Computed values

[HSE06 ΔSCF on r²SCAN geometries] wurtzite GaN (space group P63mc), Be on Ga's site next to In on Ga's site, charge -1, atom: N with 1 Be at 1.78 Å, 2 Ga at 1.92 to 1.93 Å and 1 In at 2.09 Å, 1.8 Å from the defect (remark: such values missed their lab check): N 1s core-electron binding energy shift (ΔCEBE) relative to the pristine lattice = -0.98 eV
[RPBE] isolated Ta adatom on Mo(110) under 1.5% biaxial compressive strain (remark: not checked against measurements): adatom migration barrier for hopping in the most favorable direction = 0.496 eV
[r²SCAN molecular dynamics] amorphous HfO2 with 6.7 OH per nm², then modified (added HCl: 0.8 per nm²), recoil ejection of Cl from the surface, kick along the outward normal to the Cl atom, which has 1 Cl-Hf bond to the surface and lies 1.27 Å below the highest atom, 1.19 nm² cell at 0 K, one trajectory after a recoil of 6.928 eV (remark: a learned potential made the glass): normal translational energy E_n of Cl at time 8.7 fs = 6.52 eV, normal translational energy E_n of Cl at time 17.7 fs = 5.84 eV, normal translational energy E_n of Cl at time 26.7 fs = 5.25 eV, normal translational energy E_n of Cl at time 35.7 fs = 4.77 eV, normal translational energy E_n of Cl at time 46.2 fs = 4.31 eV, normal translational energy E_n of Cl at time 56.7 fs = 3.91 eV
[LAK on r²SCAN geometries] amorphous In-Ga-Zn oxide (In:Ga:Zn = 1:3:6), O atom (bonded to 1 Ga and 2 Zn; 3.30 Å from the defect) at an O vacancy (charge 0; the missing O was bonded to 1 Ga and 3 Zn; nearest metals Ga at 1.6 Å, Zn at 1.7 Å, Zn at 1.8 Å, Zn at 2.7 Å and Zn at 3.0 Å) (remark: such values missed their lab check; a learned potential made the glass): ¹⁷O QCC (C_Q) = 4.11 MHz
[GGA-PBEsol] Ta diffusion in bulk fcc Rh (remark: the same calculation in r2SCAN missed its lab check): activation energy of diffusion, E_a, with any defect formation energy included = 4.05 eV
[HSE06 hybrid DFT] interstitial H near the interface of Al2O3 on cation-terminated In0.5Ga0.5As(001), 0.6 Å into the amorphous Al2O3 from interface 1, the upper cation-terminated (001) face of In0.5Ga0.5As against Al2O3, bonded to 1 O at charge +1, bonded to 1 O at charge -1 (remark: one site in one model; one charge is only metastable; includes a wider rearrangement of the stack; the H stays a proton, with its electrons on the stack's own atoms; not converged with the cell's size; this method missed its lab check; includes rebonding): ΔQ (0/-1) = 19.7 amu^½ Å
[G0W0@ωB97X-D3(BJ)//ωB97X-D3(BJ)] gaseous RuOCl2, name: dichlorooxoruthenium (remark: not checked against measurements; a ground state's spin is unsure): IE of occupied level 7, numbered from the top with degenerate levels merged = 14.0 eV, IE of occupied level 8, numbered from the top with degenerate levels merged = 15.9 eV, IE of occupied level 9, numbered from the top with degenerate levels merged = 16.3 eV, IE of occupied level 10, numbered from the top with degenerate levels merged = 16.6 eV, IE of occupied level 11, numbered from the top with degenerate levels merged = 25.1 eV, IE of occupied level 12, numbered from the top with degenerate levels merged = 30.6 eV
[r²SCAN molecular dynamics] Si(111):H (1 H per top Si) after H → I exchange at 5.2 sites/nm², recoil ejection of I from the surface, kick along the outward normal to the I atom, which has 1 I-Si bond to the surface and is outermost, 1.15 nm² cell at 0 K, one trajectory after a recoil of 3.7 eV: atomic-sphere magnetic moment of the I at t = 22.79 fs = 0.00 μ_B, atomic-sphere magnetic moment of the I at t = 49.19 fs = 0.00 μ_B, atomic-sphere magnetic moment of the I at t = 79.99 fs = 0.00 μ_B, atomic-sphere magnetic moment of the I at t = 123.99 fs = 0.35 μ_B, atomic-sphere magnetic moment of the I at t = 183.39 fs = 0.40 μ_B
[r2SCAN meta-GGA] three-coordinated Si defect (2 × Si, 1 × O neighbors) near the interface of Si(001) with Al2O3, 0.6 Å into the Si from interface 2, the lower (001) face of Si against Al2O3, total charge 0, reaction: Si-H → bare Si + H on a nearby anion (remark: one path at one site in one model; the same calculation in HSE06 missed its lab check): activation barrier in the forward direction = 2.08 eV, energy of the transition state relative to the final state = 0.30 eV, ΔE_rxn = 1.78 eV
[RPBE//rev-vdW-DF2] atomic Cl on Ni–Si-terminated NiSi(111) in the presence of 3.5 adsorbed N(CH3)2 per nm², 1.16 nm² cell (remark: the same calculation in rev-vdW-DF2 missed its lab check on clean surfaces): binding energy to the surface (negative if bound) = -2.82 eV, shift in adsorption energy vs. the clean surface (positive if weaker) = 0.63 eV
[r2SCAN meta-GGA] CSi (space group F-43m), substitutional Ti on the Si site at the C-core 30° Shockley partial, Burgers vector 1/6⟨112⟩, line along ⟨110⟩, glide plane (111), core structure: glide set, with its core atoms paired along the line, one defect per 12.3 Å of line (remark: this method missed its lab check in Si): dislocation binding energy of the defect with charge 0, positive if attractive = 0.75 eV
[r2SCAN meta-GGA] amorphous In-Ga-Zn oxide (In:Ga:Zn = 5:1:3), O atom (bonded to 1 In, 1 Ga and 2 Zn; 3.12 Å from the defect) at interstitial H (charge -1; as H on metal; nearest metals In at 2.0 Å, In at 2.0 Å, Zn at 2.6 Å, Zn at 3.0 Å and Ga at 3.2 Å) (remark: such values missed their lab check; a learned potential made the glass; usually not the lowest form at this charge): ¹⁷O QCC (C_Q) = -2.50 MHz, η (EFG) = 0.66
[r2SCAN meta-GGA] Ru (space group P6_3/mmc), ordered Mg-for-Ru substitution (1 per 16 Ru sites), neutral Ru15Mg cell of symmetry P-6m2, in tension along [0001], other stresses relaxed (remark: run without spin, though a magnetic state lies lower at the highest stress): volume change at 15% tensile strain = 8.7 %, volume change at 17.5% tensile strain = 10.1 %, volume change at 20% tensile strain = 11.5 %
[ωB97M-V/SMD//B3LYP-D4 with 12 explicit outer waters] aqueous half-reaction [VOF(OH)2] + H2O + e⁻ ⇌ [VOF(OH)2(H2O)]⁻ (remark: the method's mean absolute error on like measurements is 0.19 V; a species often fell apart among outer waters): standard redox potential (vs. SHE) = 0.79 V
[harmonic transition-state theory on RPBE//rev-vdW-DF2] the reaction Ta(CH3)2(NH2)Cl2* → Ta(CH3)2(NH)Cl2* + H* on N-terminated ε-TaN(10-11) (remark: a bond is so stretched that an adsorbate may be little more than its pieces; the barrier may be far too high, as the path may not begin at the reactant's lowest pose): base-10 logarithm of the forward reaction rate constant in s⁻¹ at 200 °C = 3.8, base-10 logarithm of the forward reaction rate constant in s⁻¹ at 300 °C = 5.7, base-10 logarithm of the forward reaction rate constant in s⁻¹ at 400 °C = 7.1
[HISS] cubic In2O3, magnesium–vacancy complex (MgIn–VIn), on the In site with 6 O neighbours at a mean 2.18 Å and the In site with 6 O neighbours at a mean 2.19 Å, net spin 2 μB at charge 0 and 1 μB at charge -1 (remark: such values missed their lab check): energy released on relaxing charge state 0 from the equilibrium geometry of charge state -1 to its own = 1.55 eV, energy released on relaxing charge state -1 from the equilibrium geometry of charge state 0 to its own = 2.03 eV
[GGA-PBEsol] AlCo (space group Pm-3m), in uniaxial strain normal to (100), lateral lattice held (remark: not checked against measurements; in r2SCAN an instability sets in before the peak): σ_ideal (uniaxial strain, first true-stress peak) = 40.1 GPa, nominal tensile strain at the stress maximum = 57 %
[r²SCAN on r²SCAN+rVV10 geometries] Ir(111)-(2×2) with 0.25 ML of O in fcc sites, N atom (bonded to 3 C and Al) of intact adsorbed AlH3(NMe3), coverage 0.98 per nm² (remark: at best metastable, as a reacted form is lower): N Bader charge (ground state) = -1.28 e, Bader charge on N in the core-hole state, including the charge of the hole = -1.23 e, increase in the adsorbate's Bader electron population with the core hole (an overestimate of the charge transfer) = 0.28
[r2SCAN meta-GGA] Cu3Pt (space group Pm-3m), (111) cleavage, L12 structure, cut between atomic planes 2.13 Å apart, with Cu and Pt outermost on both sides (remark: not checked against measurements): relaxed cleavage energy (sum over both faces, 1×1 cell) = 3.21 J m⁻², unrelaxed cleavage energy (total for both faces) = 3.23 J m⁻², ideal cleavage strength (rigid separation) = 23.8 GPa, opening displacement at peak traction = 0.45 angstrom, unrelaxed work of separation per bond broken = 0.39 eV
[B3LYP-D4/C-PCM] first transition state in the aqueous cleavage of the Si-N bond of SiF2-NH in the ring SiF2NH(SiH2NH)3 (a cluster model of silicon nitride) by acid hydrolysis with H3O⁺, 3 further explicit waters, etchant at 1 mol/L, associative path; at this point: Si-O forms: interatomic distance r(Si-N) for the bond to the departing group = 1.784 angstrom, imaginary frequency (absolute value) = 30 cm⁻¹, r(Si–O, forming) = 3.233 angstrom, ∠(incoming group···central atom–leaving group) = 79 deg
[r²SCAN + T-matrix and Boltzmann transport] wurtzite InN (space group P63mc), Ta on In's site, charge +2, no free-carrier scattering, averaged over directions (remark: this method missed its lab check on dopants that give free carriers; the defect's scattering is probably a little low): defect concentration giving Δκ_L/κ_L,0 = −10% at 300 K = 1.2e+19 per cm³, defect concentration giving Δκ_L/κ_L,0 = −50% at 300 K = 1.7e+20 per cm³
[PBEsol on HSE06 geometries] alpha-Al2O3 (space group R-3c), Hf on Al's site next to a vacancy of Al, charge -1, spin 1/2, about C1 symmetry: net spin magnetization summed over all Al sites = -0.01 electrons, net spin magnetization summed over all Hf sites = 0.00 electrons, net spin magnetization summed over all O sites = 1.01 electrons
[r2SCAN meta-GGA] amorphous In-Ga-Zn oxide (In:Ga:Zn = 1:4:1), O atom (bonded to 2 Ga and 1 Zn; 3.03 Å from the defect) at interstitial H (charge +1; as a hydroxyl; nearest metals Ga at 2.3 Å, Ga at 2.4 Å, Zn at 2.5 Å, Zn at 2.6 Å and Ga at 3.1 Å) (remark: such values missed their lab check; a learned potential made the glass; the sign means little, as η is near 1): ¹⁷O QCC (C_Q) = -4.93 MHz, η (EFG) = 0.98
[r²SCAN+rVV10] hydroxylated α-cristobalite SiO2(101) (single silanols, 4.9 OH/nm²), gain peak (mostly the O-H stretch of hydrogen-bonded OH bonded to Si) in the infrared difference spectrum (after less before, reacting groups only, field normal to the surface, 20 cm-1 line width) of the step O-H* + SiMe3(NEt2) → O-SiMe2(NEt2)* + CH4, 1.6 nm² cell (remark: such values missed their lab check in r2SCAN+rVV10; the product may have lower forms): harmonic vibrational frequency = 2492 cm⁻¹